GGA-PBEsol gives a stack of amorphous Al2O3 between TiN(001) electrodes with 5.2 more O per nm² (interface 1) (remark: one small model of the interface; the same calculation in HSE06 failed its lab check) an electron barrier from the Fermi level to the oxide's CBM of 2.61 eV.